[r²SCAN+rVV10//rev-vdW-DF2] decomposition of surface-bound CH₂CNC to surface-bound CHCNC and hydrogen adatom on Ru(101̄5) (remark: the same calculation in rev-vdW-DF2 missed its lab check): activation energy from the adsorbed reactant = 0.94 eV
[optB88-vdW//rev-vdW-DF2] scission of surface-bound CH₃C(C)CH into surface-bound CH₃CC and CH on Mo(110) (remark: the same calculation in rev-vdW-DF2 missed its lab check): activation energy from the adsorbed reactant = 0.50 eV